Simulation summary

At the DFT (LDA) level, the (010) orthorhombic dicalcium germanide surface (9.6 Å thick film) shows an ionisation energy of 2.4 eV.

According to DFT-PBEsol, a neutral S-on-Se antisite in a sheet of WSSe (36-site supercell) (remark: doubtful) has an ionisation energy of 5.8 eV.

At the DFT-PBEsol level, the (11-20) surface of Zn4SSe2Te (P3m1) (4.0 Å film) shows an ionisation energy of 5.9 eV.

At the DFT-HSE06 level, the (11-20) wurtzite magnesia surface (P6_3mc) (9.9 Å thick film) shows an ionisation energy of 6.7 eV. As measured, MgO (Fm-3m) has an ionisation energy of 6.7 eV (MIES).

At the DFT-PBEsol level, a (11-20) thin film of ordered Mg0.5Zn0.5O (film thickness ~8 Å, {110}-oriented with respect to the parent cubic axes, Ni in place of the outermost Mg) shows an ionisation energy of 5.2 eV.

At the DFT (LDA) level, the (11-20) Hg2AsI surface (R3m) (4.5 Å thick film) shows an ionisation energy of 5.8 eV.

According to DFT-HSE06, a sheet of BiSbSeTe2 has an ionisation energy of 5.3 eV.

At the PBE+D3 level, the (0001) GaAlO3 surface (R-3) (13.4 Å thick film) shows an ionisation energy of 6.6 eV.

According to DFT-PBEsol, the (11-20) InGaS3 surface (R3c) (12.7 Å thick film) (remark: doubtful: the cells may differ in a second way, such as a distortion that only some of them made, so their differences needn't come from the stated change) has an ionisation energy of 6.6 eV.

According to rSCAN, the (11-20) ordered Ga0.5Al0.5Sb surface (R3m) (13.0 Å thick film) has an ionisation energy of 4.9 eV.

At the DFT-PBE level, the (11-20) InAl2N3 surface (P3m1) (4.9 Å thick film) shows an ionisation energy of 5.0 eV.

At the DFT-PBEsol level, the (010) surface of Li2TiO3 (C2/c) (8.6 Å film) shows an ionisation energy of 6.5 eV.

At the DFT-PBE level, the (11-20) Ga2NP surface (P3m1) (5.3 Å thick film) shows an ionisation energy of 5.4 eV.

At the HSE06@PBE level, the (11-20) PbSnO2 surface (R3m) (7.6 Å thick film) shows an ionisation energy of 5.2 eV.

According to HSE06@PBE, the (010) Ga2AlPAs2 surface (Cm) (4.0 Å thick film) has an ionisation energy of 5.9 eV.

At the DFT-PBEsol level, the (001) surface of ZnSiO3 (C2/m) (16.6 Å film) shows an ionisation energy of 7.7 eV.